gallium antimonide-I, antisite gallium on the antimony sublattice, lowest formation energy configuration for each q by HSE (remark: the spin is unsure; a charge isn't stable at this strain; not checked against measurements) -> defect level (0/-1) above Ev with +2% biaxial strain in the (001) plane, in the energetically preferred orientation -0.072 eV
SiBr4 + CH3C(O)OH → SiBr3OC(CH3)(O) + HBr (gas-phase protonolysis) by ωB97X-D3(BJ) -> Δ‡S at 298 K and 1 bar (singlet PES, referenced to separated reactants) -174.4 J/(mol K), ZPE contribution to ΔH‡ relative to the separated reactants on the singlet surface -5.6 kJ mol⁻¹
bond-switch-generated a-SiO2 of normal density, one HF molecule, at one cell's bottleneck, in a ring of 8 Si and 8 O atoms, centred 2.02 Å from the nearest atom of the undisturbed glass, closest contact H to O 1.50 Å by r2SCAN on r2SCAN+rVV10 geometries (remark: not checked against measurements; the glass is a bond-switching model) -> bottleneck energy of the easiest permeation path through the glass, relative to the permeant in vacuum 0.35 eV, energy barrier for diffusion along the easiest path through the glass (highest point minus lowest-energy site) 0.79 eV
hydroxylated α-Al2O3(0001), with 15.3 bridging OH per nm², then modified (added HF: 0.7 per nm²), recoil ejection of F from the surface, F recoil perpendicular to and away from the surface, site 3.22 Å below the outermost atom, 2 F–Al surface bonds, cell area 1.37 nm², 0 K by r2SCAN+rVV10 on r2SCAN geometries (remark: not checked against measurements) -> frozen-geometry removal energy E_rem of neutral F 7.83 eV
hydrogen-terminated silicon (111) with one Si-H bond per top-layer atom, etch step (*Si)3SiH + Br(g) → (*Si)3Si• + HBr(g) (Br• taking H), in-plane cell area of 1.15 nm² by HSE06-D3(BJ)//r2SCAN+rVV10 with a ωB97M-V cluster correction (remark: r2SCAN+rVV10 missed its lab check on barriers; a barrierless path may exist; semilocal DFT tends to lower or remove radicals' barriers; the saddle may be that of another motion; without the halogen atom's spin-orbit coupling) -> TS energy relative to isolated reactants -0.46 eV
Sb-doped MgZnO2 (Pmc2₁), 6.25% Sb_Zn, 1.3×10²¹ cm⁻³, ordered alloy host, neutral periodic dopants, undoped r2SCAN lattice kept, Wyckoff site symmetry m, no SOC by HSE06 on r2SCAN geometries (remark: not checked against measurements; another form is close in energy, and other methods may prefer it; the mass is rough, as the band is strongly mixed) -> band velocity renormalization v/v_undoped at the Fermi surface (corrected for Brillouin-zone folding) 0.79
hydroxylated monoclinic HfO2 (-111) with terminal and bridging OH densities of 2.3 and 2.3 nm⁻² respectively, reaction O-H* + O-SiH2(NEt2)* → (O)2SiH2* + HNEt2 (later ligand exchange; following O-H* + SiH2(NEt2)2 → O-SiH2(NEt2)* + HNEt2; the grafted Si is bonded to one O of the surface), simulation cell of area 1.31 nm² by r2SCAN+rVV10 (remark: this method missed its lab check on barriers; other bonds change too; the path ends above the lowest product, and the step's own rise may be far lower) -> overall energy barrier including desorption (largest rise from any state to a subsequent one) 1.29 eV
amorphous In-Ga-Zn oxide (In:Ga:Zn = 1:3:2), O atom (bonded to 1 In, 1 Ga and 2 Zn at 1.88 to 2.27 Å), defect-free, quenched sample 6 by HSE06 on r2SCAN geometries (remark: such values missed their lab check; a learned potential made the glass) -> ¹⁷O NMR quadrupolar coupling parameter C_Q 3.32 MHz
bare Al(111), ordered monolayer of the phosphonic acid C7H9O3P (R-PO(OH)2 → RPO3H* + ½ H2, R = benzyl), 3.63 molecules per nm², 1 per cell by optB88-vdW on rev-vdW-DF2 geometries (remark: not checked against measurements; noisy by about 0.05 eV) -> work function of the bare surface 4.23 eV
amorphous In-Ga-Zn-O (In:Ga:Zn = 1:1:2), hydroxyl's H at interstitial H (charge +1) by r²SCAN (remark: such values missed their lab check, which had only other elements; a learned potential made the glass; some sites include a lasting rearrangement of the glass) -> ²H C_Q magnitude (mean of the 3 sites on O bonded to 1 In and 1 Ga) 0.216 MHz, size of the quadrupole coupling C_Q of ²H (mean over the 3 sites where its O is bonded to 1 In, 1 Ga and 1 Zn) 0.217 MHz, ²H C_Q magnitude (mean of the 9 sites on O bonded to 1 In and 2 Zn) 0.226 MHz, mean absolute value of C_Q(H-2) over the 3 sites where its O neighbour is bonded to 3 Zn 0.259 MHz
amorphous In-Ga-Zn oxide (In:Ga:Zn = 4:2:3), In atom (with a share of the trapped electrons; neighbours O at 2.13, 2.23, 2.25 and 2.27 Å; nearest metal Zn at 2.78 Å; 1.54 Å from the defect) at an O vacancy with one H 2.2 Å away (charge -1; as H on metal; the missing O was bonded to 2 In and 2 Ga; the metals nearest to the vacant site are In at 1.5 Å, Zn at 1.7 Å, In at 2.3 Å, Ga at 2.8 Å and Ga at 3.7 Å) by r2SCAN ΔSCF (remark: not checked against measurements; a learned potential made the glass; metals trap two of the electrons, and in HSE06 such forms are almost never as stable as charge +1; without the cell's charged background, about 0.2 eV higher per unit of positive charge) -> ΔEB(In 3d) with respect to the pristine-film In average 0.06 eV
amorphous In-Ga-Zn-O (In:Ga:Zn = 5:1:6), O atom (bonded to 1 Ga and 3 Zn; 2.48 Å from the defect) at interstitial H (charge -1; as H on metal; nearest metals Zn at 1.6 Å, Zn at 1.9 Å, In at 2.0 Å, Zn at 2.2 Å and In at 3.4 Å) by HSE06 on r2SCAN geometries (remark: such values missed their lab check; a learned potential made the glass; usually not the lowest form at this charge; the sign means little, as η is near 1) -> ¹⁷O NMR quadrupolar coupling parameter C_Q 2.62 MHz
boron arsenide (F-43m), C_As substitutional defect at a 90° Shockley partial with B core, Burgers vector 1/6⟨112⟩, line along ⟨110⟩, glide plane (111), core structure: glide set, with the double-period reconstruction, one defect per 13.5 Å of line by r²SCAN (remark: this method missed its lab check in Si; includes the potential of a charged line, which depends on the cell) -> binding energy to the dislocation (positive = attractive) at a Fermi level 0.11 eV above the VBM 0.39 eV, binding energy to the dislocation (positive = attractive) at a Fermi level 0.54 eV above the VBM 0.39 eV
wurtzite aluminum nitride (P6_3mc), zirconium-on-aluminum substitution complexed with a germanium-on-aluminum substitution, charge +1, spin 1/2, about Cs symmetry, nucleus: Zr with 5 N at 2.04 to 2.71 Å, part of the defect and with the most spin by PBEsol on HSE06 geometries (remark: this charge is never the stable one) -> site spin magnetisation (Voronoi-cell integration) 0.517 electrons
gaseous InCp3, name: tris(cyclopentadienyl)indium by G0W0@ωB97X-D3(BJ)//ωB97X-D3(BJ) (remark: not checked against measurements) -> BE of occupied level 14 (levels counted from the highest, degeneracies grouped) 22.2 eV, BE of occupied level 15 (levels counted from the highest, degeneracies grouped) 24.2 eV, BE of occupied level 16 (levels counted from the highest, degeneracies grouped) 26.5 eV
a Si vacancy near the interface of SiO2 on relaxed Si0.5Ge0.5(001), 4.9 Å into the Si0.5Ge0.5 from interface 2, at a site bonded to 2 Ge + 2 Si by r²SCAN (remark: one site in one model; not converged with the cell's size; the same calculation in HSE06 missed its lab check) -> effective correlation energy U (negative for negative-U behavior), charge state +1 0.31 eV
Si0.5Ge0.5(100)-(2×1), with one Cl on each dimer atom, C atom (bonded to 2 C and N) of intact adsorbed aniline, coverage 0.82 per nm² by r2SCAN on r2SCAN+rVV10 geometries (remark: one random arrangement of the alloy) -> Bader effective charge of carbon in the ground state 0.19 e, Bader charge on C in the core-hole state, including the charge of the hole -0.90 e, gain in QTAIM electron population of the adsorbate due to the core hole (exaggerates the charge transfer) 0.17
HfZrO4 (Pc), C on O's site next to Ti on Hf's site, polar orthorhombic phase, Hf and Zr in alternate (001) planes, charge -1, spin 1/2, on the O site with 2 Hf and 1 Zr at a mean 2.11 Å, about C1 symmetry, nucleus: O with 2 Zr at 2.03 to 2.15 Å and 1 Hf at 2.11 Å, 2.93 Å from the atom with the most spin by DD-PBE0 on HSE06 geometries (remark: this charge is never the stable one) -> isotropic hyperfine parameter a for ¹⁷O -8.45 MHz, anisotropic part b of the ¹⁷O hyperfine interaction (A∥ = a_iso + 2b) -2.76 MHz, ¹⁷O nuclear quadrupole coupling e²Qq/h 1.61 MHz, site spin magnetisation (Voronoi-cell integration) 0.017 electrons
Ge(100)-(2×1) + 1 Cl per dimer atom + 1.6 O/nm², cell area 1.28 nm² by r2SCAN+rVV10 (remark: a rebuilt layer, which a real surface needn't reach) -> mean Bader charge of added O bonded to 2 Ge -1.24 e, mean O-Ge bond length for added O bonded to 2 Ge 1.775 Å
the aqueous conversion of [Cd(C6H4O2)2(H2O)2]²⁻ (distorted trigonal bipyramidal, singlet, ligand bound by 3 phenolic O) to [Cd(C6H4O2)(C6H5O2)(OH)]²⁻ (tetrahedral, singlet, ligand bound by 3 phenolic O, protonated at phenolic O), balanced by liquid water; ligand, in any protonation state: catecholate by ωB97M-V/SMD//B3LYP-D4 with no outer waters (remark: not checked against measurements) -> ΔG° at 25 °C -12.2 kJ mol⁻¹
reaction Ru(cymene)(tmm)* → Ru(tmm)* + cymene* on Ru(0001) precovered with 10.1 H per nm², 1.59 nm² cell, cymene: p-cymene, tmm: trimethylenemethane by RPBE//rev-vdW-DF2 (remark: the search may have missed a lower arrangement of the layer; DFT didn't follow the whole path; the reactant is unbound in this method, so this means little) -> activation barrier relative to the adsorbed reactant 0.92 eV
amorphous In-Ga oxide (In:Ga = 1:2), Ga atom (bonded to 4 O at 1.82 to 1.88 Å) (the higher in coupling of 2 such), defect-free, quenched sample 5 by HSE06 on r2SCAN geometries (remark: such values missed their lab check; a learned potential made the glass; the sign means little, as η is near 1) -> quadrupole interaction constant C_Q of the ⁷¹Ga nucleus -8.3 MHz
WN (Pm-3m), O trapped at a vacancy of N, O next to 4 W, including the vacancy's formation, O taken from H2O with release of H2, removed N referred to the pure element by r2SCAN+rVV10 on rescaled r2SCAN geometries (remark: not checked against measurements) -> heat of solution without zero-point correction 0.33 eV, solution energy including r2SCAN zero-point energy 0.11 eV
amorphous In-Ga-Zn-O (In:Ga:Zn = 1:1:4), In atom (bonded to 4 O; to 5 O without the defect; 2.61 Å from the defect) at an O vacancy holding two H (charge +2; as one H on metal and a hydroxyl; the missing O was bonded to 1 In, 1 Ga and 2 Zn; nearest metals Ga at 1.9 Å, Zn at 2.0 Å, In at 2.6 Å, Ga at 3.3 Å and Zn at 3.5 Å) by HSE06 on r2SCAN geometries (remark: such values missed their lab check, which had only other elements; a learned potential made the glass; the structure isn't a minimum in HSE06) -> nuclear quadrupole interaction constant C_Q(¹¹⁵In) 316 MHz